Simulation summary

Task: estimate the DFT-r2SCAN result for Rb2HgZnF6 (space group Fm-3m).
Answer: mean Bader basin volume (Rb) 24.2 Å³, mean Bader basin volume (Hg) 17.3 Å³, mean Bader basin volume (Zn) 8.3 Å³ and mean Bader basin volume (F) 14.4 Å³

Task: estimate the r2SCAN+rVV10 result for I-copper tungsten sulfide (space group I4̄2m, No. 121).
Answer: mean Bader basin volume (Cu) 13.2 Å³, mean Bader basin volume (W) 14.1 Å³ and mean Bader basin volume (S) 26.6 Å³

Q: What does DFT-r2SCAN give for Ti₃Co₅P₄ (space group Pm, No. 6)?
A: The mean Bader basin volume (Ti) is 9.2 Å³, the mean Bader basin volume (Co) is 10.8 Å³ and the mean Bader basin volume (P) is 14.9 Å³.

Task: estimate the r2SCAN+rVV10 result for La₄Sb₂N (space group I4/mmm, No. 139).
Answer: mean Bader basin volume (La) 24.8 Å³, mean Bader basin volume (Sb) 45.5 Å³ and mean Bader basin volume (N) 14.8 Å³

Task: estimate the DFT-r2SCAN result for Mg₈ZnAl₂ (space group Immm, No. 71).
Answer: mean Bader basin volume (Mg) 8.8 Å³, mean Bader basin volume (Zn) 48.7 Å³ and mean Bader basin volume (Al) 54.3 Å³

Task: estimate the r2SCAN+rVV10 result for BaAcGaS₄ (space group P2₁/m, No. 11).
Answer: mean Bader basin volume (Ba) 27.0 Å³, mean Bader basin volume (Ga) 11.6 Å³, mean Bader basin volume (Ac) 24.1 Å³ and mean Bader basin volume (S) 30.6 Å³

Task: estimate the r2SCAN+rVV10 result for RbTlO (space group C2/m, No. 12).
Answer: mean Bader basin volume (Rb) 26.6 Å³, mean Bader basin volume (Tl) 32.9 Å³ and mean Bader basin volume (O) 14.9 Å³

Task: estimate the DFT-r2SCAN result for MnFeIrGe (space group Pmn2₁, No. 31).
Answer: mean Bader basin volume (Mn) 10.0 Å³, mean Bader basin volume (Fe) 11.2 Å³, mean Bader basin volume (Ir) 18.9 Å³ and mean Bader basin volume (Ge) 13.0 Å³

Q: What does r2SCAN+U give for Ba₂MnIrO₆ (space group Fm3̄m, No. 225)?
A: The mean Bader basin volume (Ba) is 21.4 Å³, the mean Bader basin volume (Mn) is 9.0 Å³, the mean Bader basin volume (Ir) is 10.4 Å³ and the mean Bader basin volume (O) is 12.3 Å³.

Task: estimate the DFT-r2SCAN result for LaPtIn₆ (space group P4/mmm, No. 123).
Answer: mean Bader basin volume (La) 27.1 Å³, mean Bader basin volume (Pt) 25.6 Å³ and mean Bader basin volume (In) 24.8 Å³

Task: estimate the DFT-r2SCAN result for MgPdTe (space group Pnma, No. 62).
Answer: mean Bader basin volume (Mg) 6.5 Å³, mean Bader basin volume (Pd) 22.1 Å³ and mean Bader basin volume (Te) 35.5 Å³

Task: estimate the DFT-r2SCAN result for Ag₇In₂Sn₂ (space group C2/m, No. 12).
Answer: mean Bader basin volume (Ag) 19.9 Å³, mean Bader basin volume (In) 21.3 Å³ and mean Bader basin volume (Sn) 24.9 Å³

Task: estimate the DFT-r2SCAN result for SrLaRhO4 (space group I4mm).
Answer: mean Bader basin volume (Sr) 16.5 Å³, mean Bader basin volume (La) 18.4 Å³, mean Bader basin volume (Rh) 11.1 Å³ and mean Bader basin volume (O) 12.8 Å³

Q: What does r2SCAN+U give for Cu2AsO4 (space group P-1)?
A: The mean Bader basin volume (Cu) is 12.9 Å³, the mean Bader basin volume (As) is 7.5 Å³ and the mean Bader basin volume (O) is 13.7 Å³.

Task: estimate the DFT-r2SCAN result for CsBiBrF₃ (space group C2/m, No. 12).
Answer: mean Bader basin volume (Cs) 36.0 Å³, mean Bader basin volume (Bi) 20.4 Å³, mean Bader basin volume (Br) 42.0 Å³ and mean Bader basin volume (F) 15.8 Å³

Task: estimate the DFT-r2SCAN result for Y₃As₂S (space group P3̄m1, No. 164).
Answer: mean Bader basin volume (Y) 15.5 Å³, mean Bader basin volume (As) 32.8 Å³ and mean Bader basin volume (S) 29.1 Å³

Task: estimate the DFT-r2SCAN result for Li2La3AmSb2O12 (space group P1).
Answer: mean Bader basin volume (Li) 3.1 Å³, mean Bader basin volume (La) 17.9 Å³, mean Bader basin volume (Am) 17.5 Å³, mean Bader basin volume (Sb) 8.6 Å³ and mean Bader basin volume (O) 13.4 Å³

Task: estimate the r2SCAN+rVV10 result for Ta₂PtS₇ (space group C2/m, No. 12).
Answer: mean Bader basin volume (Pt) 16.4 Å³, mean Bader basin volume (Ta) 11.4 Å³ and mean Bader basin volume (S) 22.5 Å³

Task: estimate the r2SCAN+U result for Li₃CuFe₂O₆ (space group C2/m, No. 12).
Answer: mean Bader basin volume (Li) 3.0 Å³, mean Bader basin volume (Cu) 7.7 Å³, mean Bader basin volume (Fe) 7.3 Å³ and mean Bader basin volume (O) 12.7 Å³

Task: estimate the DFT-r2SCAN result for Co₂Ru₂Ir₅ (space group P1̄, No. 2).
Answer: mean Bader basin volume (Co) 9.7 Å³, mean Bader basin volume (Ru) 12.9 Å³ and mean Bader basin volume (Ir) 15.1 Å³

Q: What does r2SCAN+U give for Ni₂MnIrO₈ (space group Cmmm, No. 65)?
A: The mean Bader basin volume (Ni) is 7.9 Å³, the mean Bader basin volume (Mn) is 6.6 Å³, the mean Bader basin volume (Ir) is 10.5 Å³ and the mean Bader basin volume (O) is 10.9 Å³.

Task: estimate the DFT-r2SCAN result for Ag₃Sn₂Ge₃P₆ (space group I4̄3m, No. 217).
Answer: mean Bader basin volume (Ag) 19.4 Å³, mean Bader basin volume (Sn) 23.0 Å³, mean Bader basin volume (Ge) 16.3 Å³ and mean Bader basin volume (P) 23.3 Å³

Task: estimate the DFT-r2SCAN result for Ag9In2Bi (space group P4/mmm).
Answer: mean Bader basin volume (Ag) 18.6 Å³, mean Bader basin volume (In) 18.5 Å³ and mean Bader basin volume (Bi) 24.2 Å³

Q: What does DFT-r2SCAN give for La₃ScAl₂O₉ (space group P3̄m1, No. 164)?
A: The mean Bader basin volume (La) is 17.5 Å³, the mean Bader basin volume (Sc) is 7.4 Å³, the mean Bader basin volume (Al) is 3.0 Å³ and the mean Bader basin volume (O) is 12.0 Å³.

Q: What does DFT-r2SCAN give for ScTiAg (space group P4/nmm, No. 129)?
A: The mean Bader basin volume (Sc) is 12.7 Å³, the mean Bader basin volume (Ti) is 21.2 Å³ and the mean Bader basin volume (Ag) is 24.2 Å³.

Task: estimate the DFT-r2SCAN result for SrAcON (space group P4/mmm, No. 123).
Answer: mean Bader basin volume (Sr) 17.7 Å³, mean Bader basin volume (Ac) 23.2 Å³, mean Bader basin volume (O) 17.6 Å³ and mean Bader basin volume (N) 19.0 Å³

Q: What does DFT-r2SCAN give for YHfRu2 (space group P4/mmm)?
A: The mean Bader basin volume (Y) is 14.1 Å³, the mean Bader basin volume (Hf) is 13.1 Å³ and the mean Bader basin volume (Ru) is 22.6 Å³.

Task: estimate the DFT-r2SCAN result for La₈RuRh₃ (space group C222, No. 21).
Answer: mean Bader basin volume (La) 33.7 Å³, mean Bader basin volume (Ru) 30.5 Å³ and mean Bader basin volume (Rh) 32.4 Å³

Q: What does DFT-r2SCAN give for Na₃HfV₂S₆ (space group C2/m, No. 12)?
A: The mean Bader basin volume (Na) is 8.8 Å³, the mean Bader basin volume (Hf) is 12.1 Å³, the mean Bader basin volume (V) is 10.5 Å³ and the mean Bader basin volume (S) is 27.7 Å³.

Q: What does DFT-r2SCAN give for Cu4SnS4 (space group Pnma)?
A: The mean Bader basin volume (Cu) is 13.2 Å³, the mean Bader basin volume (Sn) is 19.7 Å³ and the mean Bader basin volume (S) is 23.0 Å³.

Task: estimate the r2SCAN+rVV10 result for C18H28F6O6Zn (space group P-1).
Answer: mean Bader basin volume (Zn) 8.6 Å³, mean Bader basin volume (H) 6.4 Å³, mean Bader basin volume (C) 8.1 Å³, mean Bader basin volume (O) 15.1 Å³ and mean Bader basin volume (F) 15.3 Å³

Q: What does DFT-r2SCAN give for LaY₂Ni₂B₂N₃ (space group I4/mmm, No. 139)?
A: The mean Bader basin volume (La) is 18.1 Å³, the mean Bader basin volume (Y) is 13.6 Å³, the mean Bader basin volume (Ni) is 12.3 Å³, the mean Bader basin volume (B) is 6.8 Å³ and the mean Bader basin volume (N) is 15.1 Å³.